First-principles data

At the PBEsol + Landauer transport level, Mg at the hcp Ru Σ7(0001) twist boundary (Ru-site substitution, solute areal density 0.75 nm⁻²) (remark: the same calculation in r2SCAN missed its lab check on pure metals' clean boundaries; may not be converged) shows a solute-induced increase in specific grain boundary resistance of 0.054 fΩ m², an AR of 0.679 fΩ m², an average probability of electron reflection of 53.2 % and a Landauer conductance per unit area of 0.7838 ×10¹⁵ S/m².

At the PBEsol + Landauer transport level, Ti at the grain boundary of a Σ7 (321)[-111] symmetric tilt bicrystal of fcc Rh (Rh-site substitution, solute areal density 1.23 nm⁻²) (remark: the same calculation in r2SCAN missed its lab check on pure metals' clean boundaries; the solute hardly binds there; the solute's site lies off the boundary plane; may not be converged) shows a solute-induced increase in specific grain boundary resistance of 0.032 fΩ m², an AR of 0.539 fΩ m², an average probability of electron reflection of 55.3 % and a Landauer conductance per unit area of 1.027 ×10¹⁵ S/m².

According to LAK + Landauer transport, Mo-decorated Σ3 (111)[1-10] STGB of BCC W (W-site substitution, solute areal density 1.44 nm⁻²) (remark: the same calculation in r2SCAN missed its lab check on pure metals' clean boundaries; may not be converged) has a solute-induced increase in specific grain boundary resistance of 0.010 fΩ m², an AR of 1.68 fΩ m², an average probability of electron reflection of 55.3 % and a Landauer conductance per unit area of 0.3292 ×10¹⁵ S/m².

At the r2SCAN + Landauer transport level, the Σ3 (111) symmetric tilt grain boundary about the [1-10] axis in CsCl-type NiAl, with Ru substituting for Al (number of solute atoms per unit GB area = 3.52 nm⁻²) (remark: this method missed its lab check on pure metals' clean boundaries; may not be converged) shows a solute-induced increase in specific grain boundary resistance of 0.196 fΩ m², an AR of 0.895 fΩ m², an average probability of electron reflection of 49.2 % and a Landauer conductance per unit area of 0.5490 ×10¹⁵ S/m².